Calculated properties

Compound	Symmetry	Case	Method	Result
trigonal Ir2Pt7	P-31m	-	DFT-HSE06	volume 14.9 Å³ per atom
tetragonal Y3Ru2In	P4/mmm	-	v2-sregTM	density of states within about 0.2 eV of the Fermi level 0.534 states/eV per atom
triclinic C4H8N10S8	P-1	-	PET-MAD-S 1.6+D3(BJ) (machine-learned potential)	volume 13.5 Å³ per atom
monoclinic Cr3AgO8	C2/m	-	DFT-r2SCAN	largest spin moment on one atom 2.631 μB; median energy of the optical transitions 3.347 eV
rhombohedral Ni2CuSn4	R-3m	-	DFT-PBEsol	lowest optical phonon at the zone centre (negative if imaginary) 72.10 cm⁻¹
TaMo3Se6Te2	P-6m2	-	DFT (LDA)	density of states within about 0.4 eV of the Fermi level 0.269 states/eV per atom
normal spinel magnesium orthostannate	Fd-3m	-	DFT-r2SCAN	volume 11.2 Å³ per atom
orthorhombic strontium zirconium selenide	Pnma	uniaxial strain ε = +1% along [001]	DFT-HSE06	theoretical band gap 0.90 eV